Calculated properties

tetragonal TiGa$_{2}$ZnN$_{4}$ [I$\bar{4}$2m], temperature: 300 by Boltzmann equation in PET-MAD, on a structure that the potential relaxed and DFT didn't -> share of the lattice thermal conductivity that is tunnelling between modes at 300 K by the Boltzmann equation in a learned potential 0.0 %, share of the heat-carrying phonons' scattering that is by four-phonon collisions at 300 K by the Boltzmann equation in a learned potential 4 %, free path beyond which half of the heat is carried at 300 K by the Boltzmann equation in a learned potential 229.8 nm
orthorhombic SrB$_{2}$Se$_{4}$ [Cccm], temperature: 300, grain: 50 by Boltzmann equation in PET-MAD, on a structure that the potential relaxed and DFT didn't -> share of the lattice thermal conductivity that is tunnelling between modes at 300 K by the Boltzmann equation in a learned potential 4 %, share of the heat-carrying phonons' scattering that is by four-phonon collisions at 300 K by the Boltzmann equation in a learned potential 6 %, free path beyond which half of the heat is carried at 300 K by the Boltzmann equation in a learned potential 20.7 nm, mean lattice thermal conductivity in grains of 50 nm at 300 K by the Boltzmann equation in a learned potential 2.64 W/(m K)
marcasite iron ditelluride, temperature: 300, grain: 50 by Boltzmann equation in PET-MAD, on a structure that the potential relaxed and DFT didn't -> share of the lattice thermal conductivity that is tunnelling between modes at 300 K by the Boltzmann equation in a learned potential 0.0 %, share of the heat-carrying phonons' scattering that is by four-phonon collisions at 300 K by the Boltzmann equation in a learned potential 3 %, free path beyond which half of the heat is carried at 300 K by the Boltzmann equation in a learned potential 77.9 nm, mean lattice thermal conductivity in grains of 50 nm at 300 K by the Boltzmann equation in a learned potential 7.2 W/(m K)
orthorhombic AuK$_{2}$CsO$_{2}$ [Pnnm], temperature: 300 by Boltzmann equation in PET-MAD, on a structure that the potential relaxed and DFT didn't -> share of the lattice thermal conductivity that is tunnelling between modes at 300 K by the Boltzmann equation in a learned potential 24 %, share of the heat-carrying phonons' scattering that is by four-phonon collisions at 300 K by the Boltzmann equation in a learned potential 14 %, free path beyond which half of the heat is carried at 300 K by the Boltzmann equation in a learned potential 3.6 nm
orthorhombic PtGe$_{2}$O$_{6}$ [Pmn2$_{1}$], temperature: 300 by Boltzmann equation in PET-MAD, on a structure that the potential relaxed and DFT didn't -> share of the lattice thermal conductivity that is tunnelling between modes at 300 K by the Boltzmann equation in a learned potential 2 %, share of the heat-carrying phonons' scattering that is by four-phonon collisions at 300 K by the Boltzmann equation in a learned potential 4 %, free path beyond which half of the heat is carried at 300 K by the Boltzmann equation in a learned potential 63.1 nm
rhombohedral Bi$_{3}$LaCa$_{3}$ [R3c], temperature: 300 by Boltzmann equation in PET-MAD, on a structure that the potential relaxed and DFT didn't -> share of the lattice thermal conductivity that is tunnelling between modes at 300 K by the Boltzmann equation in a learned potential 9 %, share of the heat-carrying phonons' scattering that is by four-phonon collisions at 300 K by the Boltzmann equation in a learned potential 7 %, free path beyond which half of the heat is carried at 300 K by the Boltzmann equation in a learned potential 27.3 nm
orthorhombic AuLiCs$_{2}$O$_{2}$ [Fmmm], temperature: 300 by Boltzmann equation in PET-MAD, on a structure that the potential relaxed and DFT didn't -> share of the lattice thermal conductivity that is tunnelling between modes at 300 K by the Boltzmann equation in a learned potential 15 %, share of the heat-carrying phonons' scattering that is by four-phonon collisions at 300 K by the Boltzmann equation in a learned potential 14 %, free path beyond which half of the heat is carried at 300 K by the Boltzmann equation in a learned potential 8.5 nm
orthorhombic Pt$_{2}$GeO$_{6}$ [Pmn2$_{1}$], temperature: 300 by Boltzmann equation in PET-MAD, on a structure that the potential relaxed and DFT didn't -> share of the lattice thermal conductivity that is tunnelling between modes at 300 K by the Boltzmann equation in a learned potential 1 %, share of the heat-carrying phonons' scattering that is by four-phonon collisions at 300 K by the Boltzmann equation in a learned potential 3 %, free path beyond which half of the heat is carried at 300 K by the Boltzmann equation in a learned potential 65.2 nm
rosiaite-type calcium metaantimonate, temperature: 300 by Boltzmann equation in PET-MAD, on a structure that the potential relaxed and DFT didn't -> share of the lattice thermal conductivity that is tunnelling between modes at 300 K by the Boltzmann equation in a learned potential 2 %, share of the heat-carrying phonons' scattering that is by four-phonon collisions at 300 K by the Boltzmann equation in a learned potential 5 %, free path beyond which half of the heat is carried at 300 K by the Boltzmann equation in a learned potential 53.0 nm
orthorhombic AgNa$_{2}$KO$_{2}$ [Pnnm], temperature: 300 by Boltzmann equation in PET-MAD, on a structure that the potential relaxed and DFT didn't -> share of the lattice thermal conductivity that is tunnelling between modes at 300 K by the Boltzmann equation in a learned potential 10 %, share of the heat-carrying phonons' scattering that is by four-phonon collisions at 300 K by the Boltzmann equation in a learned potential 12 %, free path beyond which half of the heat is carried at 300 K by the Boltzmann equation in a learned potential 11.5 nm
rhombohedral RhNaO$_{2}$ [R$\bar{3}$m], temperature: 300, grain: 20 by Boltzmann equation in PET-MAD, on a structure that the potential relaxed and DFT didn't -> share of the lattice thermal conductivity that is tunnelling between modes at 300 K by the Boltzmann equation in a learned potential 0.0 %, share of the heat-carrying phonons' scattering that is by four-phonon collisions at 300 K by the Boltzmann equation in a learned potential 10 %, free path beyond which half of the heat is carried at 300 K by the Boltzmann equation in a learned potential 66.6 nm, mean lattice thermal conductivity in grains of 20 nm at 300 K by the Boltzmann equation in a learned potential 10.52 W/(m K)
orthorhombic TlK$_{2}$Sb$_{2}$ [Pnma], temperature: 300 by Boltzmann equation in PET-MAD, on a structure that the potential relaxed and DFT didn't -> share of the lattice thermal conductivity that is tunnelling between modes at 300 K by the Boltzmann equation in a learned potential 37 %, share of the heat-carrying phonons' scattering that is by four-phonon collisions at 300 K by the Boltzmann equation in a learned potential 17 %, free path beyond which half of the heat is carried at 300 K by the Boltzmann equation in a learned potential 8.1 nm
monoclinic CaB$_{2}$O$_{4}$ (calcium metaborate) [C2/c], temperature: 300 by Boltzmann equation in PET-MAD, on a structure that the potential relaxed and DFT didn't -> share of the lattice thermal conductivity that is tunnelling between modes at 300 K by the Boltzmann equation in a learned potential 8 %, share of the heat-carrying phonons' scattering that is by four-phonon collisions at 300 K by the Boltzmann equation in a learned potential 18 %, free path beyond which half of the heat is carried at 300 K by the Boltzmann equation in a learned potential 5.7 nm
trigonal Zn$_{2}$MgP$_{2}$ [P$\bar{3}$m1], temperature: 300 by Boltzmann equation in PET-MAD, on a structure that the potential relaxed and DFT didn't -> share of the lattice thermal conductivity that is tunnelling between modes at 300 K by the Boltzmann equation in a learned potential 7 %, share of the heat-carrying phonons' scattering that is by four-phonon collisions at 300 K by the Boltzmann equation in a learned potential 9 %, free path beyond which half of the heat is carried at 300 K by the Boltzmann equation in a learned potential 14.9 nm
perovskite NaSbO3 [Pnma], temperature: 300 by Boltzmann equation in PET-MAD, on a structure that the potential relaxed and DFT didn't -> share of the lattice thermal conductivity that is tunnelling between modes at 300 K by the Boltzmann equation in a learned potential 7 %, share of the heat-carrying phonons' scattering that is by four-phonon collisions at 300 K by the Boltzmann equation in a learned potential 12 %, free path beyond which half of the heat is carried at 300 K by the Boltzmann equation in a learned potential 25.2 nm
orthorhombic Sn$_{2}$HgCaO$_{6}$ [Pmc2$_{1}$], temperature: 300 by Boltzmann equation in PET-MAD, on a structure that the potential relaxed and DFT didn't -> share of the lattice thermal conductivity that is tunnelling between modes at 300 K by the Boltzmann equation in a learned potential 15 %, share of the heat-carrying phonons' scattering that is by four-phonon collisions at 300 K by the Boltzmann equation in a learned potential 10 %, free path beyond which half of the heat is carried at 300 K by the Boltzmann equation in a learned potential 9.2 nm
hexagonal GaKGe [P$\bar{6}$m2], temperature: 300, grain: 50 by Boltzmann equation in PET-MAD, on a structure that the potential relaxed and DFT didn't -> share of the lattice thermal conductivity that is tunnelling between modes at 300 K by the Boltzmann equation in a learned potential 1 %, share of the heat-carrying phonons' scattering that is by four-phonon collisions at 300 K by the Boltzmann equation in a learned potential 19 %, free path beyond which half of the heat is carried at 300 K by the Boltzmann equation in a learned potential 21.1 nm, mean lattice thermal conductivity in grains of 50 nm at 300 K by the Boltzmann equation in a learned potential 3.14 W/(m K)
trigonal Hf$_{2}$PtSe$_{4}$S$_{2}$ [P3m1], temperature: 300 by Boltzmann equation in PET-MAD, on a structure that the potential relaxed and DFT didn't -> share of the lattice thermal conductivity that is tunnelling between modes at 300 K by the Boltzmann equation in a learned potential 1 %, share of the heat-carrying phonons' scattering that is by four-phonon collisions at 300 K by the Boltzmann equation in a learned potential 7 %, free path beyond which half of the heat is carried at 300 K by the Boltzmann equation in a learned potential 65.6 nm
2H-AgCoO2 [P63/mmc], temperature: 300 by Boltzmann equation in PET-MAD, on a structure that the potential relaxed and DFT didn't -> share of the lattice thermal conductivity that is tunnelling between modes at 300 K by the Boltzmann equation in a learned potential 1 %, share of the heat-carrying phonons' scattering that is by four-phonon collisions at 300 K by the Boltzmann equation in a learned potential 7 %, free path beyond which half of the heat is carried at 300 K by the Boltzmann equation in a learned potential 83.4 nm
Zr2Ru3Sb2 [P-4m2], temperature: 300 by Boltzmann equation in PET-OMAD, on a structure that the potential relaxed and DFT didn't -> share of the lattice thermal conductivity that is tunnelling between modes at 300 K by the Boltzmann equation in a learned potential 2 %, share of the heat-carrying phonons' scattering that is by four-phonon collisions at 300 K by the Boltzmann equation in a learned potential 5 %, free path beyond which half of the heat is carried at 300 K by the Boltzmann equation in a learned potential 19.1 nm
half-Heusler TiIrAs [F-43m], temperature: 300 by Boltzmann equation in PET-MAD, on a structure that the potential relaxed and DFT didn't -> share of the lattice thermal conductivity that is tunnelling between modes at 300 K by the Boltzmann equation in a learned potential 1 %, share of the heat-carrying phonons' scattering that is by four-phonon collisions at 300 K by the Boltzmann equation in a learned potential 3 %, free path beyond which half of the heat is carried at 300 K by the Boltzmann equation in a learned potential 82.2 nm
orthorhombic BiSrRb [Pnma], temperature: 300 by Boltzmann equation in PET-MAD, on a structure that the potential relaxed and DFT didn't -> share of the lattice thermal conductivity that is tunnelling between modes at 300 K by the Boltzmann equation in a learned potential 7 %, share of the heat-carrying phonons' scattering that is by four-phonon collisions at 300 K by the Boltzmann equation in a learned potential 12 %, free path beyond which half of the heat is carried at 300 K by the Boltzmann equation in a learned potential 20.4 nm
tetragonal TaCu$_{2}$AgSe$_{4}$ [P$\bar{4}$2m], temperature: 300 by Boltzmann equation in PET-MAD, on a structure that the potential relaxed and DFT didn't -> share of the lattice thermal conductivity that is tunnelling between modes at 300 K by the Boltzmann equation in a learned potential 5 %, share of the heat-carrying phonons' scattering that is by four-phonon collisions at 300 K by the Boltzmann equation in a learned potential 39 %, free path beyond which half of the heat is carried at 300 K by the Boltzmann equation in a learned potential 38.0 nm
KSbO3 [R-3], temperature: 300 by Boltzmann equation in PET-MAD, on a structure that the potential relaxed and DFT didn't -> share of the lattice thermal conductivity that is tunnelling between modes at 300 K by the Boltzmann equation in a learned potential 3 %, share of the heat-carrying phonons' scattering that is by four-phonon collisions at 300 K by the Boltzmann equation in a learned potential 5 %, free path beyond which half of the heat is carried at 300 K by the Boltzmann equation in a learned potential 39.1 nm